Calculated properties

Q: What does PBEsol give for Cu3K3Sb2 (space group R-3m)?
A: The shear modulus (Hill average) is 11.30 GPa, the Young's modulus (Hill average) is 29.08 GPa, the elastic constant C11 is 38.69 GPa, the elastic constant C12 is 13.91 GPa and the elastic constant C13 is 14.20 GPa.

Task: estimate the r²SCAN result for AgCuIn2Se4 (space group I-4).
Answer: density 5.668 g/cm³, mean distance to the nearest neighbour 2.502 Å, lattice constant a 5.946 Å, lattice constant c 11.88 Å, mean distance from Cu to its 4 nearest neighbours 2.428 Å and mean distance from Ag to its 4 nearest neighbours 2.641 Å